Q: What does LC-ωPBE-D3(BJ)/SMD//B3LYP-D4 give for aqueous-phase scission of the yttrium–oxygen bond in Y(OH)2(H2O)-OY(OH)2(H2O) (a molecular model for Y2O3) by H2O2 (whose oxygen–oxygen bond stays intact) (plus 3 explicit H2O, etchant conc. 1 M, route beginning with attachment of the incoming group to the metal) (remark: this method missed its lab check; includes the metal's uptake of water; the metal may hold too few waters; forms with a further bridge, which can be much lower, were left out)?
A: The relative Gibbs energy of the pre-reactive complex (25 °C, separated reactants as zero) is -69.9 kJ/mol, the Gibbs free energy of the first transition state (Y-O bond formation) relative to the separated reactants at 25 °C is -39.1 kJ/mol, the Gibbs free energy change from the separated reactants to the bond-intact intermediate bearing a new non-water ligand on the metal center at 25 °C is -85.4 kJ/mol, the Gibbs energy at 25 °C of the second transition state, where the yttrium–oxygen bond breaks, referenced to infinitely separated reactants is -42.1 kJ/mol and the Gibbs energy ΔG of the post-reactive complex relative to the reactants at infinite separation (25 °C) is -60.5 kJ/mol.

Q: What does CCSD(T)//ωB97X-D3(BJ) give for the gas-phase dissociation TiCp(NH2)2 → TiCp(NH2) + NH2 (remark: not checked against measurements)?
A: The BDE(0 K) is 4.02 eV.

Q: What does r2SCAN molecular dynamics give for one impact of a neutral 50 eV Kr atom on clean monoclinic HfO2(-111) surface (normal incidence, impact line 0.80 Å from an O atom 1.2 Å below the top and 1.59 Å from a Hf atom 1.2 Å below the top, slab at 0 K, at peak force on the projectile) (remark: one trajectory, not a mean)?
A: The force F exerted on the projectile is 38.5 eV/Å, the projectile–Hf nearest-neighbor distance is 1.82 Å, the height of the topmost host atom minus that of the projectile is 0.40 Å and the projectile KE is 19.45 eV.

Q: What does LAK on r2SCAN geometries give for an O atom (neighbours In at 2.09 Å (which has 6 O), In at 2.14 Å (5 O), In at 2.22 Å (5 O); 2.62 Å from the defect) at interstitial H (charge -1; as H on metal; nearest metals Zn at 1.7 Å, In at 2.0 Å, Zn at 2.5 Å, In at 3.1 Å and In at 3.3 Å) in amorphous indium zinc oxide with an atomic In:Zn ratio of 2:1 (remark: such values missed their lab check; a learned potential made the glass; usually not the lowest form at this charge; includes a lasting rearrangement of the glass)?
A: The ¹⁷O C_Q is 3.86 MHz and the ηQ is 0.23.

Task: estimate the HSE06 result for an adatom of Al on the S face on free-standing monolayer WSSe (Janus 2H) (remark: such sites, shapes and spins missed their lab check).
Answer: out-of-plane height of Al above the monolayer's outer atomic plane in the -1 charge state 1.80 Å and net Bader charge of Al in the -1 charge state 0.91 e

Q: What does r2SCAN on HSE06 geometries give for the H_i-Ga_Al associate in aluminum nitride (charge 0, spin 1/2, about Cs symmetry, nucleus: N with 4 Al at 1.88 to 1.90 Å, 2.32 Å from the atom with the most spin) (remark: this charge is never the stable one)?
A: The ¹⁴N NQCC is -0.04 MHz and the atomic spin population (Voronoi partitioning) is 0.058 electrons.

Task: estimate the transition-state theory on r2SCAN+rVV10 result for the reaction Si-O + CH3OH → Si-OCH3 + H-O of one molecule with one Si-O bond in amorphous Zn2SiO4 (at one 1.66 Å bond picked as typical, with the attacked Si bonded to 4 O, and the leaving O to 2 Si and 1 Zn at angles of 120° and 121° to the bond) (remark: not checked against measurements; a learned potential made the glass; other bonds change too; may be several orders of magnitude too high; the search is unsure in glasses with a metal; includes the molecule's move from another atom, where it may react more easily; a higher saddle may lie on the way; no tunnelling or back reaction).
Answer: log10(k/s⁻¹) at 25 °C, with the molecule already next to the bond 1.3

Task: estimate the LC-ωPBE-D3(BJ)/SMD//B3LYP-D4 with no outer waters result for the aqueous conversion of [ScBr(H2O)5]²⁺ (octahedral, singlet) to [ScBr(H2O)6]²⁺ (pentagonal bipyramidal, singlet) (balanced with H2O(l)) (remark: not checked against measurements).
Answer: Gibbs energy change under standard-state conditions at 25 °C 15.9 kJ/mol